DFT results

- Ca3Cu2 (P4/mbm): LDA near-Fermi-level density of states (DOS, window half-width ≈ 0.4 eV) 0.678 states/eV per atom
- NbB3 (C2/c): r2SCAN+rVV10+SOC near-Fermi-level density of states (DOS, window half-width ≈ 0.4 eV) 0.234 states/eV per atom
- LaPd6Si4 (P-6m2), Bi substituting for Si (9-fold site), 1 in 12: TM near-Fermi-level density of states (DOS, window half-width ≈ 0.4 eV) 0.468 states/eV per atom
- HfZn8 (I4/mmm), neutral Zn vacancy (V_{Zn}) (next to 2 Hf and 10 Zn), 27-atom simulation cell: PBEsol near-Fermi-level density of states (DOS, window half-width ≈ 0.4 eV) 0.347 states/eV per atom